formula & case & functional & remark & result \\
\hline
gaseous Ta(NtBu)(OH)2⁺ & cation of: (tert-butylimido)dihydroxotantalum & ωB97M-V//ωB97X-D3(BJ) & - & ground-state 2S + 1 value 1 \\
gaseous IrH(CO)3 & name: tricarbonylhydridoiridium & ωB97M-V//ωB97X-D3(BJ) & - & ground-state 2S + 1 value 1 \\
gaseous OsI3 & name: osmium triiodide & ωB97M-V//ωB97X-D3(BJ) & - & ground-state 2S + 1 value 4 \\
gaseous Co(O)H⁻ & anion of: hydridooxocobalt & ωB97M-V//ωB97X-D3(BJ) & - & ground-state 2S + 1 value 4 \\
gaseous GaEt & - & ωB97M-V//PBE0-D3(BJ) & - & spin multiplicity of the lowest-energy spin state 1 \\
gaseous Cr(C6H6)(CO)3 & - & ωB97M-V//PBE0-D3(BJ) & - & spin multiplicity of the lowest-energy spin state 1 \\
gaseous ReS2⁻ & anion of: rhenium disulfide & ωB97M-V//ωB97X-D3(BJ) & - & ground-state 2S + 1 value 3 \\
gaseous CaBr⁻ & anion of: calcium monobromide & ωB97M-V//ωB97X-D3(BJ) & - & ground-state 2S + 1 value 1 \\
gaseous TiCp2Cl⁻ & anion of: chlorobis(cyclopentadienyl)titanium & ωB97M-V//ωB97X-D3(BJ) & - & ground-state 2S + 1 value 3 \\
gaseous Fe(acac)⁻ & anion of: (acetylacetonato)iron & ωB97M-V//ωB97X-D3(BJ) & - & ground-state 2S + 1 value 5 \\
gaseous ZrCpF2⁺ & cation of: (cyclopentadienyl)difluorozirconium & ωB97M-V//ωB97X-D3(BJ) & - & ground-state 2S + 1 value 1 \\
gaseous RhO(OH)⁻ & anion of: hydroxooxorhodium & ωB97M-V//ωB97X-D3(BJ) & - & ground-state 2S + 1 value 4 \\
gaseous Ni(CH3N(CH2)CH2CH2N(CH3)CH3)Cl2 & - & ωB97M-V//ωB97X-D3(BJ) & spin-contaminated & 2S + 1 of the lowest-energy spin state 2 \\
gaseous CoCl3 & name: cobalt trichloride & ωB97M-V//ωB97X-D3(BJ) & - & ground-state 2S + 1 value 5 \\
gaseous Mo(NtBu) & name: (tert-butylimido)molybdenum & ωB97M-V//ωB97X-D3(BJ) & a ground state's spin is unsure & ground-state 2S + 1 value 3 \\
gaseous TaI3 & name: tantalum triiodide & ωB97M-V//ωB97X-D3(BJ) & a ground state's spin is unsure & ground-state 2S + 1 value 3 \\
gaseous WCpH & name: (cyclopentadienyl)hydridotungsten & ωB97M-V//ωB97X-D3(BJ) & - & ground-state 2S + 1 value 3 \\
gaseous GaMe(NiPr2)⁺ & cation of: (diisopropylamido)(methyl)gallium & ωB97M-V//ωB97X-D3(BJ) & - & ground-state 2S + 1 value 1 \\
gaseous [CuEt]2 & - & ωB97M-V//PBE0-D3(BJ) & - & spin multiplicity of the lowest-energy spin state 1 \\
gaseous MnCl & - & ωB97M-V//PBE0-D3(BJ) & - & spin multiplicity of the lowest-energy spin state 7 \\
gaseous Co(O)H2⁺ & rearranged, cation of: dihydridooxocobalt & ωB97M-V//ωB97X-D3(BJ) & - & ground-state 2S + 1 value 3 \\
gaseous Ta(NtBu)(NH2)2⁻ & anion of: diamido(tert-butylimido)tantalum & ωB97M-V//ωB97X-D3(BJ) & - & ground-state 2S + 1 value 1 \\
gaseous RhHI2 & - & ωB97M-V//PBE0-D3(BJ) & a ground state's spin is unsure & spin multiplicity of the lowest-energy spin state 1 \\
gaseous ReF2 & - & ωB97M-V//PBE0-D3(BJ) & - & spin multiplicity of the lowest-energy spin state 6 \\
gaseous RuOF3 & - & ωB97M-V//ωB97X-D3(BJ) & - & 2S + 1 of the lowest-energy spin state 2 \\
gaseous SeBr3⁺ & cation of: selenium tribromide & ωB97M-V//ωB97X-D3(BJ) & - & ground-state 2S + 1 value 1 \\
gaseous WO2I & - & ωB97M-V//PBE0-D3(BJ) & - & multiplicity of the lowest-energy spin state 2 \\
gaseous NEt⁻ & anion of: ethylnitrene & ωB97M-V//ωB97X-D3(BJ) & - & ground-state 2S + 1 value 2 \\
gaseous Ta(NH2)3 & name: triamidotantalum & ωB97M-V//ωB97X-D3(BJ) & - & ground-state 2S + 1 value 1 \\
gaseous VH4⁺ & rearranged, cation of: vanadium tetrahydride & ωB97M-V//ωB97X-D3(BJ) & - & ground-state 2S + 1 value 3 \\
gaseous Rh(CH3C(O)CHC(CH2)O)(C2H4)2 & - & ωB97M-V//ωB97X-D3(BJ) & - & 2S + 1 of the lowest-energy spin state 2 \\
gaseous PtBr(CO)⁺ & cation of: bromo(carbonyl)platinum & ωB97M-V//ωB97X-D3(BJ) & - & ground-state 2S + 1 value 1 \\